{"compound": "a-SiO2 (4.1 OH/nm²)", "system": "tricarbonyl(trimethylenemethane)ruthenium adsorbed on a full inhibitor layer of (dimethylamino)dimethyl(octyl)silane (bound by SiMe2(nOct)(NMe2) + H* → SiC10H23* + C2H7N; 2.8 per nm²), less one molecule per cell,, in-plane cell area 1.45 nm², pressure of the gas 10 Pa", "method": "transition-state theory on r²SCAN+rVV10", "remark": "not checked against measurements; one patch of a glass that a learned potential made; the reference layer relaxed to a lower form; the slab has a lower form; with estimated vibrations", "log10(equilibrium coverage) of the molecularly adsorbed species at 250 °C, as a fraction of sites and with reactions neglected": -7.7}
{"compound": "a-HfO2 (6.7 OH/nm²)", "system": "HfCl4 adsorbed on a full inhibitor layer of pivalic acid (bound by tBuCOOH + OH* → C5H9O2* + H2O; 3.3 per nm²), less one molecule per cell,, in-plane cell area 1.19 nm², pressure of the gas 10 Pa", "method": "transition-state theory on ωB97M-V//r²SCAN+rVV10", "remark": "not checked against measurements; one patch of a glass that a learned potential made; with estimated vibrations", "log10(equilibrium coverage) of the molecularly adsorbed species at 250 °C, as a fraction of sites and with reactions neglected": 0.0}
{"compound": "bare tungsten(110)", "system": "NH3 adsorbed on a full inhibitor layer of aniline (bound by aniline → C6H6N* + ½ H2; 2.7 per nm²), in-plane cell area 1.48 nm², pressure of the gas 10 Pa", "method": "transition-state theory on r²SCAN+rVV10", "remark": "this method missed its lab check on layers' densities and losses; includes a rearrangement of the surface", "log10(equilibrium coverage) of the molecularly adsorbed species at 250 °C, as a fraction of sites and with reactions neglected": -9.1}
{"compound": "TiN(111), with a full layer of O in the places of the next N, and H on one O in three, carrying the product of O-H* + Ru(acac)2(CO)2 → O-Ru(acac)(CO)2* + Hacac", "system": "H2 adsorbed, in-plane cell area 1.62 nm², pressure of the gas 10 Pa", "method": "transition-state theory on optB88-vdW//r²SCAN+rVV10", "remark": "not checked against measurements; the precursor's own reaction is doubtful", "log10(equilibrium coverage) of the molecularly adsorbed species at 250 °C, as a fraction of sites and with reactions neglected": -7.7}